Within rev-vdW-DF2, 3C-silicon carbide is found to have an energy relative to the P63mc structure of -0.38 meV/atom.
wurtzite zinc(II) sulfide (started as wurtzite) was studied in PET-OMAD-S (machine-learned potential), where its energy relative to the P63mc structure equals 1.20 meV/atom.